compound	symmetry	system	method	lowest optical-branch frequency at the BZ center (negative for an imaginary mode) [cm^-1]
CO2	P42/mnm	-	PBEsol+D3(BJ)-ATM	84.07
Y6As2P3Te	C2/m	-	DFT (PBEsol)	74.53
C6H13ClN2	Cmc2_1, #36	at 3 GPa	rVV10	81.07
WS2	-	sheet, -1% biaxial strain in its plane	GFN1-xTB (tight binding)	311.6
SrMgAl4	P6/mmm	-	PET-OMat-S (machine-learned potential)	86.60
Mn2Co4GeSb	P4/mmm, #123	-	PET-OMat-S (machine-learned potential)	118.1
Pt3AgRu4 intermetallic	P2/m, #10	-	PET-OMat-S (machine-learned potential)	67.15
calcium ruthenium arsenide (CaRuAs)	P4/nmm, #129	-	rVV10	125.0